gas-phase Zn(OH)⁺ production via e⁻ + Zn(OH)2 → Zn(OH)⁺ + OH + 2e⁻ | B2GP-PLYP-D3(BJ)//ωB97X-D3(BJ) (remark: not checked against measurements) | thermodynamic threshold (T = 0 K) 12.84 eV
gaseous SnFBr3⁺, doublet, cation of: tribromofluorotin | ωB97X-D3(BJ) | d(Sn–F) 1.867 Å | minimum Sn–Br distance between central atom and ligand 2.357 Å | max. central atom-ligand distance d(Sn-Br) 2.482 Å | smallest Br–Sn–Br bond angle 73 degrees | θ_max(Br–Sn–Br) 121 degrees | smallest angle between Sn–Br and Sn–F bonds at the same Sn atom 109 degrees
interstitial hydrogen in amorphous indium gallium oxide (In:Ga = 1:1), average of all samples | HSE06 (relaxed in HSE06) + transition-state theory with r2SCAN prefactors (remark: a learned potential made the glass; the activation energy is too high, to judge by measurements) | E_a(D) of the defect (q = +1, 100–400 °C) 1.43 eV
CH2CCH on the (0001) surface of ruthenium | rev-vdW-DF2 (remark: this method missed its lab check) | ΔE_f [CH4(g)/H2(g) reference] 2.25 eV
a-InGaZnO4 (cooling rate 3 K/ps), O atom (neighbours Ga at 1.88 Å (which has 4 O), Ga at 1.92 Å (3 O), Zn at 1.98 Å (4 O), Zn at 2.19 Å (4 O); 2.12 Å from the defect) at an O vacancy (charge 0; the missing O was bonded to 1 In, 1 Ga and 1 Zn; nearest metals Ga at 1.5 Å, Zn at 1.8 Å, In at 1.8 Å, In at 3.4 Å and Zn at 3.4 Å) | r2SCAN with half a core hole (remark: such values missed their lab check; a learned potential made the glass) | O K-edge onset energy relative to that of the same atom in the defect-free cell -0.93 eV | O K-edge XAS spectral centroid relative to that of the same atom in the absence of the defect -0.53 eV
amorphous Al2O3 film surface with an areal OH density of 7.2/nm², reaction O-H* + SiH3(nBu) → O-SiH2(nBu)* + H2 (SiH3(nBu) = butylsilane), 1.11 nm² supercell | HSE06-D3(BJ)//r2SCAN+rVV10 (remark: r2SCAN+rVV10 missed its lab check on barriers; a higher saddle may lie on the way; includes a surface proton's move; one patch of a glass that a learned potential made; the slab has a lower form) | E_a from the adsorbed state 0.89 eV
a-InGaZnO (In:Ga:Zn = 2:1:1), O atom (bonded to 1 In, 1 Ga and 1 Zn; 3.01 Å from the defect) at an O vacancy (charge +2; the missing O was bonded to 2 In and 2 Ga; nearest metals In at 2.2 Å, In at 2.5 Å, Ga at 2.5 Å, Ga at 2.6 Å and In at 3.0 Å) | DFT (r2SCAN) (remark: such values missed their lab check; a learned potential made the glass; includes a lasting rearrangement of the glass) | ¹⁷O quadrupolar coupling constant C_Q -4.43 MHz | quadrupole asymmetry parameter η 0.79
V–Re pair (neutral atoms, isolated), lowest-lying state found, measured from the free-atom dissociation limit | scalar-relativistic CCSD(T) (remark: not checked against measurements; lacks spin-orbit coupling, which matters here) | interaction energy at a separation of 1.6 Å -0.935 eV